DFT results

LAK on r2SCAN geometries run on low-density non-crystalline InGaZnO4 (mass density 4.75 g/cm³), O atom (bonded to 1 In and 3 Ga at 1.90 to 2.42 Å), defect-free, quenched sample 7 (remark: such values missed their lab check; a learned potential made the glass) finished: nuclear quadrupole coupling constant C_Q of ¹⁷O = 3.19 MHz